Compound & Symmetry & System & Theory & Remark & Result \\
\hline
IrDySi$_{3}$ & I4mm & - & r2SCAN+SOC & The undoped crystal's own electrons and holes change the coefficient by 10 μV/K or more up to 10²¹ per cm³ at 300 K, up to 10²¹ at 600 K and up to 10²¹ at 900 K, and the second set's often at heavier doping and lower temperature too. Those values hang on the overlap, and on giving electrons and holes the same relaxation time. In the DFT code and without spin-orbit coupling, HSE06 gives these bands no gap & intrinsic σ/τ at 300 K 340 ×10¹⁸ per Ω m s; intrinsic σ/τ at 600 K 340 ×10¹⁸ per Ω m s; intrinsic σ/τ at 900 K 340 ×10¹⁸ per Ω m s \\
c-Hf$_{3}$N$_{4}$ & - & at T = 300 K & DFT-r2SCAN & - & phononic part of the thermal conductivity 6.8 W/(m K); lattice thermal conductivity κ$_{l}$ in the absence of isotopic disorder 7.3 W/(m K); lattice thermal conductivity including grain-boundary scattering (100 nm grains) 5.6 W/(m K); lattice component of thermal diffusivity 2.3 mm²/s; C$_{V}$ per unit volume 2.91 MJ/(m³ K); heat-capacity-weighted phonon–phonon linewidth in per cent of frequency 1.4 \\